Simulation summary

Cu(111) on a HfN(110) substrate / r²SCAN+rVV10 / work of separation 3.10 J/m² / work of adhesion (at most twice the metal's surface energy) 3.10 J/m² / contact angle 47.7 degrees / spacing 2.18 Å
RuB₂(001) on top of Si₂CN₄(100) / r²SCAN+rVV10 with HSE06 band edges (remark: this method failed a lab check: a barrier's change between two metals on one substrate) / electron barrier 3.61 eV / hole barrier 2.16 eV
GaAs(110)/SrCl₂(110) junction / r²SCAN+rVV10 with HSE06 band edges / valence offset (film less substrate) 3.42 eV / conduction offset (film less substrate) -1.92 eV
SrBiO₃(010)/BAs(110) junction / r²SCAN+rVV10 with HSE06 band edges / valence offset (film less substrate) -0.525 eV / conduction offset (film less substrate) -1.19 eV
Al(110) on top of InSe(0001) [P6₃/mmc] / r²SCAN+rVV10 / shortest distance across 2.87 Å / interface dipole -0.0806 eV
Pt(001) on a TeO₂(101) substrate / r²SCAN+rVV10 (remark: this method failed a lab check: a work of adhesion's change between two substrates) / work of separation 1.01 J/m² / work of adhesion (at most twice the metal's surface energy) 1.01 J/m² / contact angle 127 degrees
SnO₂(100)/Cu₃NbSe₄(110) junction / r²SCAN+rVV10 with HSE06 band edges / valence offset (film less substrate) -2.63 eV / conduction offset (film less substrate) -1.93 eV
TiN(100) on top of Sr₃Sn₂O₇(100) / r²SCAN+rVV10 with HSE06 band edges (remark: this method failed a lab check: a barrier's change between two metals on one substrate) / electron barrier -0.278 eV / hole barrier 4.41 eV
bcc W(110) on top of MnPd(110) / r²SCAN+rVV10 / work of separation 4.17 J/m² / shortest distance across 2.59 Å / contact potential 0.736 eV
NbO (Pm-3m) / DFT (r2SCAN) / energy given off on taking up solid Ni 0.25 eV per Ni atom / mass that the first step takes up as Ni 53.9 %
Fm-3m Pd(100) on I4/mmm Ba3In2O6(001) / r²SCAN+rVV10 (remark: this method failed a lab check: work of separation) / work of separation 1.24 J/m²
W₃Al/a-SiO₂ / DFT (r2SCAN) (remark: a learned potential made the glass) / effective work function 4.25 eV / work function of the parted electrode 4.24 eV / unrelaxed work of separation 1.34 J/m²